DFT results

Compound	Space group	Functional	Result
LiBa₂AlS₄	P2₁/m, No. 11	r2SCAN+rVV10	DOS effective mass of electrons m_de 0.53 m0; electron effective mass in the lightest direction 0.35 m0; m*_e along the heaviest axis 0.86 m0; energy of the next band above the CBM at the same k-point, relative to the CBM 1.29 eV; m*_DOS,h 1.84 m0; hole effective mass in the lightest direction 0.37 m0
BeGa2O4	Fd-3m	r²SCAN	DOS effective mass of electrons m_de 0.35 m0; electron effective mass in the lightest direction 0.35 m0; m*_e along the heaviest axis 0.35 m0; energy of the next band above the CBM at the same k-point, relative to the CBM 2.02 eV; m*_DOS,h 17.82 m0; hole effective mass in the lightest direction 3.50 m0
ordered CrSI₀.₅Cl₀.₅	Pmm2, No. 25	r2SCAN+rVV10	DOS effective mass of electrons m_de 3.20 m0; electron effective mass in the lightest direction 0.22 m0; m*_e along the heaviest axis 48.03 m0; energy of the next band above the CBM at the same k-point, relative to the CBM 0.03 eV; m*_DOS,h 1.65 m0; hole effective mass in the lightest direction 0.70 m0
CsGeI₂Br	Pm, No. 6	r2SCAN+rVV10	DOS effective mass of electrons m_de 0.36 m0; electron effective mass in the lightest direction 0.07 m0; m*_e along the heaviest axis 1.06 m0; energy of the next band above the CBM at the same k-point, relative to the CBM 0.12 eV; m*_DOS,h 0.11 m0; hole effective mass in the lightest direction 0.07 m0
RbAuI3	C2/m	r2SCAN+rVV10	DOS effective mass of electrons m_de 1.10 m0; electron effective mass in the lightest direction 0.11 m0; energy of the next band above the CBM at the same k-point, relative to the CBM 2.72 eV; m*_DOS,h 1.03 m0; hole effective mass in the lightest direction 0.25 m0; hole effective mass in the heaviest direction 3.09 m0
ZnIn₂S₄	P3m1, No. 156	r2SCAN+rVV10	DOS effective mass of electrons m_de 0.18 m0; electron effective mass in the lightest direction 0.16 m0; m*_e along the heaviest axis 0.20 m0; energy of the next band above the CBM at the same k-point, relative to the CBM 1.50 eV; m*_DOS,h 2.45 m0; hole effective mass in the lightest direction 0.55 m0
NaP	P212121	r²SCAN	DOS effective mass of electrons m_de 0.61 m0; electron effective mass in the lightest direction 0.26 m0; m*_e along the heaviest axis 1.80 m0; energy of the next band above the CBM at the same k-point, relative to the CBM 0.50 eV; m*_DOS,h 1.32 m0; hole effective mass in the lightest direction 0.60 m0
Ga₃Te₄Cl	P2₁/m, No. 11	r2SCAN+rVV10	DOS effective mass of electrons m_de 0.22 m0; electron effective mass in the lightest direction 0.12 m0; m*_e along the heaviest axis 1.05 m0; energy of the next band above the CBM at the same k-point, relative to the CBM 0.38 eV; m*_DOS,h 1.58 m0; hole effective mass in the lightest direction 0.22 m0
KSn₂I₄Br	I4/mcm, No. 140	r2SCAN+rVV10	DOS effective mass of electrons m_de 1.08 m0; electron effective mass in the lightest direction 0.35 m0; m*_e along the heaviest axis 25.11 m0; energy of the next band above the CBM at the same k-point, relative to the CBM 0.11 eV; m*_DOS,h 3.56 m0; hole effective mass in the lightest direction 1.13 m0
TlGaO2	R32	r²SCAN	DOS effective mass of electrons m_de 3.78 m0; electron effective mass in the lightest direction 0.45 m0; m*_e along the heaviest axis 4.11 m0; energy of the next band above the CBM at the same k-point, relative to the CBM 1.91 eV; m*_DOS,h 1.91 m0; hole effective mass in the lightest direction 0.70 m0
TeO₃	R-3c, No. 167	r²SCAN	DOS effective mass of electrons m_de 0.54 m0; electron effective mass in the lightest direction 0.45 m0; m*_e along the heaviest axis 0.63 m0; energy of the next band above the CBM at the same k-point, relative to the CBM 5.00 eV; m*_DOS,h 9.90 m0; hole effective mass in the lightest direction 2.72 m0
LiBiS2	Fd-3m	r2SCAN+D4	DOS effective mass of electrons m_de 2.17 m0; smallest splitting between the lowest and next conduction bands near the conduction band minimum 0.00 eV; electron effective mass in the lightest direction 0.39 m0; m*_e along the heaviest axis 0.39 m0; energy of the next band above the CBM at the same k-point, relative to the CBM 0.00 eV; m*_DOS,h 9.02 m0
2H-MoTe₂	P6₃/mmc, No. 194	r2SCAN+rVV10	DOS effective mass of electrons m_de 1.85 m0; electron effective mass in the lightest direction 0.54 m0; m*_e along the heaviest axis 0.57 m0; energy of the next band above the CBM at the same k-point, relative to the CBM 0.69 eV; m*_DOS,h 1.45 m0; hole effective mass in the lightest direction 1.18 m0
InTeI	P2₁/c, No. 14	r2SCAN+rVV10	DOS effective mass of electrons m_de 0.87 m0; electron effective mass in the lightest direction 0.43 m0; m*_e along the heaviest axis 2.25 m0; energy of the next band above the CBM at the same k-point, relative to the CBM 0.11 eV; m*_DOS,h 1.24 m0; hole effective mass in the lightest direction 0.62 m0
rhombohedral KNbO3	R3m	r²SCAN	DOS effective mass of electrons m_de 2.40 m0; electron effective mass in the lightest direction 0.91 m0; m*_e along the heaviest axis 1.10 m0; energy of the next band above the CBM at the same k-point, relative to the CBM 0.00 eV; m*_DOS,h 5.54 m0; hole effective mass in the lightest direction 2.00 m0
LiSb₃O₈	P2₁/c, No. 14	r²SCAN	DOS effective mass of electrons m_de 0.35 m0; electron effective mass in the lightest direction 0.32 m0; m*_e along the heaviest axis 0.40 m0; energy of the next band above the CBM at the same k-point, relative to the CBM 1.99 eV; m*_DOS,h 1.67 m0; hole effective mass in the lightest direction 1.57 m0
Ag2ZnTeI2	P63mc	r2SCAN+rVV10	DOS effective mass of electrons m_de 0.15 m0; electron effective mass in the lightest direction 0.14 m0; m*_e along the heaviest axis 0.19 m0; energy of the next band above the CBM at the same k-point, relative to the CBM 0.44 eV; m*_DOS,h 1.58 m0; hole effective mass in the lightest direction 0.92 m0
SbSBr	Pnma	r2SCAN+rVV10	DOS effective mass of electrons m_de 1.49 m0; electron effective mass in the lightest direction 0.26 m0; m*_e along the heaviest axis 1.76 m0; energy of the next band above the CBM at the same k-point, relative to the CBM 0.22 eV; m*_DOS,h 1.51 m0; hole effective mass in the lightest direction 0.87 m0
Si₇AsH₇	P1, No. 1	r2SCAN+rVV10	DOS effective mass of electrons m_de 0.86 m0; electron effective mass in the lightest direction 0.21 m0; m*_e along the heaviest axis 3.66 m0; energy of the next band above the CBM at the same k-point, relative to the CBM 0.62 eV; m*_DOS,h 0.84 m0; hole effective mass in the heaviest direction 3.78 m0
Li4CaN2	I41/amd	r²SCAN	DOS effective mass of electrons m_de 0.33 m0; electron effective mass in the lightest direction 0.30 m0; m*_e along the heaviest axis 0.36 m0; energy of the next band above the CBM at the same k-point, relative to the CBM 1.55 eV; m*_DOS,h 6.52 m0; hole effective mass in the lightest direction 2.26 m0
RbLiTiO₃	Cmcm, No. 63	r²SCAN	DOS effective mass of electrons m_de 2.90 m0; electron effective mass in the lightest direction 1.17 m0; m*_e along the heaviest axis 16.92 m0; energy of the next band above the CBM at the same k-point, relative to the CBM 0.94 eV; m*_DOS,h 5.99 m0; hole effective mass in the lightest direction 0.95 m0
α-GeSe	Pnma, No. 62	r2SCAN+D4	DOS effective mass of electrons m_de 0.14 m0; smallest splitting between the lowest and next conduction bands near the conduction band minimum 1.01 eV; electron effective mass in the lightest direction 0.05 m0; m*_e along the heaviest axis 0.65 m0; energy of the next band above the CBM at the same k-point, relative to the CBM 1.08 eV; m*_DOS,h 0.32 m0
Cs2CuScI6	Fm-3m	r2SCAN+rVV10	DOS effective mass of electrons m_de 1.21 m0; electron effective mass in the lightest direction 0.63 m0; m*_e along the heaviest axis 0.63 m0; energy of the next band above the CBM at the same k-point, relative to the CBM 0.13 eV; m*_DOS,h 6.92 m0; hole effective mass in the lightest direction 0.97 m0
AgZn₂InTe₄	Pmn2₁, No. 31	r2SCAN+rVV10	DOS effective mass of electrons m_de 0.10 m0; electron effective mass in the lightest direction 0.10 m0; m*_e along the heaviest axis 0.12 m0; energy of the next band above the CBM at the same k-point, relative to the CBM 0.44 eV; m*_DOS,h 0.84 m0; hole effective mass in the lightest direction 0.44 m0
MnSbTe2Br	P3m1	r2SCAN+rVV10	DOS effective mass of electrons m_de 0.95 m0; electron effective mass in the lightest direction 0.25 m0; m*_e along the heaviest axis 2.08 m0; energy of the next band above the CBM at the same k-point, relative to the CBM 0.28 eV; m*_DOS,h 3.31 m0; hole effective mass in the lightest direction 0.53 m0
LiMnSb	P4/nmm, No. 129	r2SCAN+rVV10	DOS effective mass of electrons m_de 3.46 m0; electron effective mass in the lightest direction 1.27 m0; m*_e along the heaviest axis 2.17 m0; energy of the next band above the CBM at the same k-point, relative to the CBM 0.00 eV; m*_DOS,h 2.86 m0; hole effective mass in the lightest direction 0.73 m0
TlBO₃	R-3c, No. 167	r²SCAN	DOS effective mass of electrons m_de 0.37 m0; electron effective mass in the lightest direction 0.29 m0; m*_e along the heaviest axis 0.61 m0; energy of the next band above the CBM at the same k-point, relative to the CBM 3.44 eV; m*_DOS,h 4.25 m0; hole effective mass in the lightest direction 1.26 m0
ordered InGa₀.₅Al₀.₅O₃	P-6m2, No. 187	r²SCAN	DOS effective mass of electrons m_de 0.27 m0; electron effective mass in the lightest direction 0.27 m0; m*_e along the heaviest axis 0.28 m0; energy of the next band above the CBM at the same k-point, relative to the CBM 2.17 eV; m*_DOS,h 12.80 m0; hole effective mass in the lightest direction 3.75 m0
MoO3-II	P21/m	r2SCAN+D4	DOS effective mass of electrons m_de 2.63 m0; smallest splitting between the lowest and next conduction bands near the conduction band minimum 0.05 eV; electron effective mass in the lightest direction 0.61 m0; energy of the next band above the CBM at the same k-point, relative to the CBM 0.08 eV; m*_DOS,h 5.24 m0; minimum splitting between the top two valence bands near the VBM 0.00 eV
Sn₂TeCl₂	R-3m, No. 166	r2SCAN+rVV10	DOS effective mass of electrons m_de 0.46 m0; electron effective mass in the lightest direction 0.20 m0; m*_e along the heaviest axis 1.46 m0; energy of the next band above the CBM at the same k-point, relative to the CBM 0.79 eV; m*_DOS,h 0.81 m0; hole effective mass in the lightest direction 0.78 m0
CdGaAlTe₄	I-4, No. 82	r2SCAN+rVV10	DOS effective mass of electrons m_de 0.34 m0; electron effective mass in the lightest direction 0.26 m0; m*_e along the heaviest axis 0.41 m0; energy of the next band above the CBM at the same k-point, relative to the CBM 1.02 eV; m*_DOS,h 1.26 m0; hole effective mass in the lightest direction 0.59 m0
otavite (CdCO₃)	-	r²SCAN	DOS effective mass of electrons m_de 0.69 m0; electron effective mass in the lightest direction 0.45 m0; m*_e along the heaviest axis 1.64 m0; energy of the next band above the CBM at the same k-point, relative to the CBM 1.50 eV; m*_DOS,h 5.13 m0; hole effective mass in the lightest direction 1.49 m0